Computed values

cubic Y2O3 [Ia-3], (Ge_Y + O_i) complex, charge state +2, C1 symmetry by RPBE at r²SCAN's lattice → bond length r(O–O) in the defect center 1.421 Å
hydroxylated monoclinic HfO2(-111), with 2.3 terminal OH, 2.3 bridging OH and 2.3 H2O per nm², surface O atom (bonded to O and 3 Hf; 2.5 Å below the adsorbate-free surface's top heavy atom; one of 2 alike) beside reacted XeF2 (split into Xe (with no bond to the surface) and 2 × F (on Hf)), coverage 0.76 per nm² by r²SCAN+rVV10 (remark: other products may be lower) → bond distance R(O–O) 1.48 Å, smallest bonded O–Hf distance 2.17 Å, longest O-Hf bond distance 2.60 Å